DFT results

Ge3NiSc(131) surface in Cmmm, No. 65 by PET-MAD, on structures that it relaxed and DFT didn't (remark: on (131), S next to Sc, H to Ni and Sc) => energy barrier for H2S(ads) dissociation from a machine learning force field (MLFF), with structures optimised by the same model 0.22 eV, energy of the H2S dissociation transition state, optimised and evaluated with a machine-learned interatomic potential -0.60 eV